First-principles data

Mg2Ru2SnGe (P4mm) / r²SCAN / 4s-projected electron count per Ge site in the occupied bands: 1.5 / mean energy of the filled germanium 4s states measured from the Fermi level: -8.66 eV / 4p-projected electron count per Ge site in the occupied bands: 3.1 / mean energy of the filled germanium 4p states measured from the Fermi level: -3.02 eV
Nd3Si2S8I (C2/c) / r²SCAN / 5d-projected electron count per Nd site in the occupied bands: 1.7 / 3p-projected electron count per Si site in the occupied bands: 2.2 / 3p-projected electron count per S site in the occupied bands: 4.7 / normalized first moment of the occupied S 3p projected density of states about the VBM: -2.20 eV / 5p-projected electron count per I site in the occupied bands: 5.3 / normalized first moment of the occupied I 5p projected density of states about the VBM: -1.15 eV
yttrium gallium silicide YGaSi (Imma) / r²SCAN / 4d-projected electron count per Y site in the occupied bands: 2.2 / mean energy of the filled yttrium 4d states measured from the Fermi level: -2.58 eV / 4s-projected electron count per Ga site in the occupied bands: 0.9 / mean energy of the filled gallium 4s states measured from the Fermi level: -7.96 eV / 4p-projected electron count per Ga site in the occupied bands: 2.4 / mean energy of the filled gallium 4p states measured from the Fermi level: -3.51 eV
thallium neptunium tin telluride Tl3NpSn2Te6 (C2/m) / r2SCAN+rVV10 / 6s-projected electron count per Tl site in the occupied bands: 1.9 / mean energy of the filled thallium 6s states measured from the Fermi level: -4.79 eV / 6p-projected electron count per Tl site in the occupied bands: 1.1 / 6d-projected electron count per Np site in the occupied bands: 2.4 / 5f-projected electron count per Np site in the occupied bands: 4.0 / mean energy of the filled neptunium 5f states measured from the Fermi level: -1.16 eV
ScPd2Zn3 intermetallic (P6/mmm) / r²SCAN / 3d-projected electron count per Sc site in the occupied bands: 1.8 / mean energy of the filled scandium 3d states measured from the Fermi level: -1.89 eV / 4d-projected electron count per Pd site in the occupied bands: 9.5 / mean energy of the filled palladium 4d states measured from the Fermi level: -3.40 eV / 3d-projected electron count per Zn site in the occupied bands: 10 / mean energy of the filled zinc 3d states measured from the Fermi level: -7.54 eV
NH4SbF6 (C2/c) / r2SCAN+rVV10 / 2p-projected electron count per N site in the occupied bands: 4.2 / normalized first moment of the occupied N 2p projected density of states about the VBM: -4.67 eV / 1s-projected electron count per H site in the occupied bands: 0.4 / normalized first moment of the occupied H 1s projected density of states about the VBM: -4.74 eV / 5s-projected electron count per Sb site in the occupied bands: 0.6 / normalized first moment of the occupied Sb 5s projected density of states about the VBM: -6.47 eV
scandium indium nitride Sc2InN (Cmcm) / r²SCAN / 3d-projected electron count per Sc site in the occupied bands: 1.7 / mean energy of the filled scandium 3d states measured from the Fermi level: -2.51 eV / 5s-projected electron count per In site in the occupied bands: 1.1 / mean energy of the filled indium 5s states measured from the Fermi level: -6.28 eV / 5p-projected electron count per In site in the occupied bands: 2.4 / mean energy of the filled indium 5p states measured from the Fermi level: -2.97 eV
zirconium titanium nickel arsenide Zr2TiNi4As4 (Pm) / r²SCAN / 4d-projected electron count per Zr site in the occupied bands: 3.2 / mean energy of the filled zirconium 4d states measured from the Fermi level: -3.04 eV / 3d-projected electron count per Ti site in the occupied bands: 2.9 / mean energy of the filled titanium 3d states measured from the Fermi level: -2.31 eV / 3d-projected electron count per Ni site in the occupied bands: 8.9 / mean energy of the filled nickel 3d states measured from the Fermi level: -2.29 eV
BaGaH5 (P21) / r²SCAN / 1s-projected electron count per H site in the occupied bands: 1.3 / normalized first moment of the occupied H 1s projected density of states about the VBM: -2.10 eV
Rb2HfTeO6 (Fm-3m) / r²SCAN / 5p-projected electron count per Te site in the occupied bands: 1.3 / normalized first moment of the occupied Te 5p projected density of states about the VBM: -5.47 eV / 2p-projected electron count per O site in the occupied bands: 5.1 / normalized first moment of the occupied O 2p projected density of states about the VBM: -2.09 eV
cesium lithium telluride Cs2Li12Te7 (P-3) / r2SCAN+rVV10 / 5p-projected electron count per Cs site in the occupied bands: 6.0 / normalized first moment of the occupied Cs 5p projected density of states about the VBM: -8.64 eV / 5s-projected electron count per Te site in the occupied bands: 1.8 / normalized first moment of the occupied Te 5s projected density of states about the VBM: -10.27 eV / 5p-projected electron count per Te site in the occupied bands: 5.3 / normalized first moment of the occupied Te 5p projected density of states about the VBM: -1.75 eV
Ba2GeSbAs (P21/m) / r2SCAN+rVV10 / 5p-projected electron count per Ba site in the occupied bands: 6.0 / mean energy of the filled barium 5p states measured from the Fermi level: -13.73 eV / 4s-projected electron count per Ge site in the occupied bands: 1.6 / mean energy of the filled germanium 4s states measured from the Fermi level: -8.44 eV / 4p-projected electron count per Ge site in the occupied bands: 2.9 / 5s-projected electron count per Sb site in the occupied bands: 1.7